Simulation summary

Within r2SCAN, LiPt3BeZn (space group P3m1) is found to have a crystallographic density Dx of 14.61 g/cc, a cohesion energy of 4.64 eV per atom and a DOS(EF) of 0.111 per eV per atom.
TcSr2LiH6 (space group Fm-3m) was studied in r²SCAN+rVV10, where its crystallographic density Dx equals 4.32 g/cc, its energy relative to competing phases equals -57 meV per atom and its cohesion energy equals 3.22 eV per atom.
Within r²SCAN+D4, HgF2 (space group Pnma) is found to have a crystallographic density Dx of 10.29 g/cc and an energy relative to competing phases of -221 meV per atom.
GaZn2CuS4 (space group Pmn21) was studied in r2SCAN, where its crystallographic density Dx equals 4.26 g/cc, its energy relative to competing phases equals 7 meV per atom and its cohesion energy equals 3.53 eV per atom.
Within LDA, Ba2RhH4 (space group I4/mmm) is found to have a crystallographic density Dx of 5.46 g/cc and a DOS(EF) of 0.30 per eV per atom.
Li2SeCl6 (space group P-31m) was studied in r2SCAN, where its crystallographic density Dx equals 2.67 g/cc, its energy relative to competing phases equals 105 meV per atom and its cohesion energy equals 2.56 eV per atom.
Within r2SCAN, Nb2Zr3Si5 (space group Cmcm) is found to have a crystallographic density Dx of 5.98 g/cc, an energy relative to competing phases of 70 meV per atom, a cohesion energy of 6.15 eV per atom and a DOS(EF) of 0.47 per eV per atom.
olivine-type sodium tetrachlorozincate was studied in r²SCAN+rVV10, where its crystallographic density Dx equals 2.48 g/cc, its energy relative to competing phases equals -12 meV per atom and its cohesion energy equals 3.16 eV per atom.
AlKGe (space group P4/nmm) was studied in r²SCAN+rVV10, where its crystallographic density Dx equals 3.09 g/cc, its energy relative to competing phases equals -89 meV per atom, its cohesion energy equals 3.19 eV per atom and its DOS(EF) equals 0.14 per eV per atom.
Within r2SCAN, ordered CrSe0.5S0.5 (space group C2) is found to have a crystallographic density Dx of 4.93 g/cc, an energy relative to competing phases of 39 meV per atom and a cohesion energy of 3.88 eV per atom.
Within r2SCAN, Al2BaLi6 (space group P-3m1) is found to have a crystallographic density Dx of 1.82 g/cc and a cohesion energy of 2.13 eV per atom.
Within r²SCAN+rVV10, KSbCl6 (space group C2/c) is found to have a crystallographic density Dx of 2.92 g/cc, an energy relative to competing phases of -82 meV per atom and a cohesion energy of 2.79 eV per atom.
Within r²SCAN+rVV10, RhReAs2Te2 (space group P21) is found to have a crystallographic density Dx of 9.48 g/cc, an energy relative to competing phases of 23 meV per atom and a cohesion energy of 4.51 eV per atom.
Within r²SCAN+D4, Ti2ZrS6 (space group C2/m) is found to have a crystallographic density Dx of 3.38 g/cc.
SnRhMg (space group F-43m) was studied in r2SCAN, where its crystallographic density Dx equals 6.79 g/cc, its energy relative to competing phases equals 45 meV per atom, its cohesion energy equals 3.94 eV per atom and its DOS(EF) equals 0.54 per eV per atom.
AgSrLi8 (space group R-3m) was studied in r2SCAN, where its crystallographic density Dx equals 1.81 g/cc, its energy relative to competing phases equals 48 meV per atom, its cohesion energy equals 1.74 eV per atom and its DOS(EF) equals 0.50 per eV per atom.